First-principles data

one Cs atom on free-standing monolayer 1H-MoS2 with two S vacancies, one in each face and as close as they can be by rev-vdW-DF2 on r²SCAN+rVV10 geometries (remark: the same calculation in r2SCAN+rVV10 missed its lab check) → E_bind at the most favourable binding site, free-atom reference, positive when bound 2.87 eV, energy at the penetration transition state, referenced to the free atom 5.91 eV, energy at the most stable site relative to an adatom on the pristine sheet -1.03 eV, energy at the top of the pass-through path measured from the adatom state on the pristine monolayer 7.75 eV
aqueous cleavage of the Si-N bond of Si(SiH3)(NH2)2-NHSiH3 (a cluster model of silicon-rich nitride) by water, model with 3 extra explicit waters, reacting associatively in pure water by r²SCAN-D4/SMD//B3LYP-D4 (remark: this method missed its lab check; ωB97M-V's Si-N barriers are far below those from measured etch rates) → ΔG‡(25 °C, largest rise from reactants or any earlier minimum) 62.1 kJ/mol, log10 of the pseudo-first-order Eyring rate constant per bond in s⁻¹ at 25 °C in pure water 1.9
hexagonal germanium dioxide, substitutional As impurity at the O site by G₀W₀@r²SCAN + r²SCAN relaxation energies (remark: an unsure finite-size correction; the host's gap may be too narrow; not converged with the cell's size; not checked against measurements) → (+/3+) charge transition level above the VBM 2.79 eV
decomposition of surface-bound SiI3N(CH3)2 to surface-bound N(CH3)2 and SiI3 on silicon-terminated C54-TiSi2(111) by RPBE//rev-vdW-DF2 (remark: not checked against measurements) → reaction energy relative to isolated adsorbed species, without coadsorbate interactions -0.58 eV
AlMe2Cl adsorbed on α-quartz SiO2(0001) with 9.7 geminal silanols per nm², coverage 0.70 per nm², intact by r²SCAN+rVV10 → shortest adsorbate–surface Al–O distance 1.95 Å, closest H···Cl hydrogen-bonding contact, surface O-H as donor 2.11 Å, largest change in Al–Cl bond distance upon adsorption 0.092 Å, largest change in Al–C bond distance upon adsorption 0.022 Å
a-In–Ga–Zn–O with cation ratio In:Ga:Zn = 1:3:2, O atom (bonded to 2 Ga and 1 Zn; 2.07 Å from the defect) at interstitial H (charge +1; as a hydroxyl; nearest metals Ga at 2.3 Å, Zn at 2.4 Å, Zn at 2.7 Å, Zn at 2.7 Å and Ga at 3.2 Å) by LAK on r²SCAN geometries (remark: such values missed their lab check; a learned potential made the glass) → electric quadrupole coupling constant C_Q of the O-17 nucleus 5.08 MHz
gaseous Ru(OH)4, name: tetrahydroxoruthenium by ωB97M-V//ωB97X-D3(BJ) → energy change of the cation on relaxation from the neutral geometry -0.50 eV, anion relaxation energy (E_relaxed − E_neutral geometry) -1.98 eV
Ru(10-11): RuO(acac)* -> RuO* + acac*, acac: acetylacetonate by harmonic transition-state theory on optB88-vdW//rev-vdW-DF2 (remark: the same calculation in rev-vdW-DF2 missed its lab check on barriers; DFT didn't follow the whole path) → log10 of the forward rate constant in s⁻¹ at 200 °C 3.6, log10 of the forward rate constant in s⁻¹ at 300 °C 5.5, log10 of the forward rate constant in s⁻¹ at 400 °C 6.8, log10 of the site-normalized backward rate constant in s⁻¹ at unit coverages, 300 °C 4.8